DFT results

MnAl$_{2}$S$_{2}$Se$_{2}$ (P1, no. 1) / PET-OMat-S (machine-learned potential) / E$_{f}$: -0.86 eV/atom
Ru-Cu-Al compound RuCu$_{3}$Al$_{4}$ (Cmmm, no. 65) / r²SCAN+SOC / E$_{f}$: -0.41 eV/atom
La-Zr-Co compound LaZrCo$_{2}$ (P4/mmm, no. 123) / r²SCAN / E$_{f}$: 0.04 eV/atom
TaAu (Cmme) / HSE (remark: doubtful: it includes the strain energy of another functional's geometry) / E$_{f}$: -0.10 eV/atom
Zr-Ga compound Zr$_{3}$Ga (P6$_{3}$/mmc, no. 194) / WC / E$_{f}$: -0.34 eV/atom
AlB2-type TiB$_{2}$ (P6/mmm, no. 191) / GGA-PBEsol / E$_{f}$: -1.13 eV/atom; vs experiment: formation enthalpy = -324.1 kJ/mol (hexagonal)
LaAgSi (I-4m2) / GGA-PBEsol / E$_{f}$: -0.54 eV/atom
lithium yttrium lutetium fluoride LiYLuF$_{7}$ (Amm2, no. 38) / PET-MAD-S 1.6+D3(BJ) (machine-learned potential) / E$_{f}$: -4.03 eV/atom
Fr2CuAgTiTe4 (C222) / HSE / E$_{f}$: -0.85 eV/atom
Lu-Mg-Ti-Co compound LuMgTi$_{4}$Co$_{6}$ (I4/mmm, no. 139) / DFT-LDA (remark: doubtful: it includes the strain energy of another functional's geometry) / E$_{f}$: -0.37 eV/atom
Mg$_{2}$Sn$_{2}$SSe$_{3}$ (Pmm2, no. 25) / r²SCAN / E$_{f}$: -0.89 eV/atom
CsPSSe$_{2}$ (Immm, no. 71) / DFT-LDA / E$_{f}$: -0.62 eV/atom
zinc cadmium telluride ZnCdTe$_{2}$ (Pmc2$_{1}$, no. 26) / HSE / E$_{f}$: -0.59 eV/atom
Cd$_{3}$S$_{2}$Se (R3m, no. 160) / GGA-PBEsol / E$_{f}$: -0.61 eV/atom
Pd-Al-Ga compound Pd$_{4}$Al$_{3}$Ga (Im$\bar{3}$m, no. 229) / MS-PBEl / E$_{f}$: -0.89 eV/atom
RbSiH2 (C2) / r²SCAN+SOC / E$_{f}$: -0.17 eV/atom
Pd-Ni-In compound PdNiIn$_{2}$ (P4/mmm, no. 123) / PET-OMat-S (machine-learned potential) / E$_{f}$: -0.29 eV/atom
Cd$_{6}$Se$_{2}$TeS$_{3}$ (P1, no. 1) / DFT-LDA (remark: doubtful: it includes the strain energy of another functional's geometry) / E$_{f}$: -0.56 eV/atom
In-Sc-Ti-Ag compound InScTi$_{2}$Ag$_{2}$ (I4mm, no. 107) / SevenNet-0 (machine-learned potential) / E$_{f}$: -0.10 eV/atom
Ba$_{3}$BeN$_{2}$O (P4/mmm, no. 123) / TPSS (remark: doubtful: it includes the strain energy of another functional's geometry) / E$_{f}$: -1.26 eV/atom
cesium bismuth fluoride Cs$_{2}$BiF$_{6}$ (P$\bar{3}$m1, no. 164) / HSE / E$_{f}$: -2.46 eV/atom
hafnium titanium nitride Hf$_{2}$TiN (P6$_{3}$/mmc, no. 194) / OFR2 / E$_{f}$: -0.99 eV/atom
AlHBr (Immm) / PET-MAD-S 1.6 (machine-learned potential) / E$_{f}$: -0.10 eV/atom
MgMnSn (P4/nmm) / r²SCAN / E$_{f}$: -0.17 eV/atom